{"formula": "C₁₄H₈Mn₂MoN₁₂", "sg": "P-1", "xc": "r2SCAN+rVV10", "electron effective mass along a [m_e]": 1.6, "effective electron mass at 9° to the b* axis [m_e]": 4.1, "m_e* (⊥ ab) [m_e]": 48}
{"formula": "V₂(PO₄)(P₂O₇)", "sg": "P-1", "xc": "r2SCAN+U", "electron effective mass at 13° from the b axis [m_e]": 15, "effective mass of electrons at an angle of 5° to the crystallographic a axis [m_e]": 30}
{"formula": "Li2PaNpO6", "sg": "R-3", "xc": "DFT (r2SCAN)", "m_n* parallel to the (001) plane [m_e]": 13, "electron effective mass along c [m_e]": 15}
{"formula": "La₃O₃(PO₄)", "sg": "C2/m", "xc": "DFT (r2SCAN)", "effective mass of electrons at an angle of 5° to the crystallographic a axis [m_e]": 0.98, "m_e*[010] [m_e]": 0.99, "effective mass of electrons at an angle of 5° to the normal of the ab plane [m_e]": 1.1}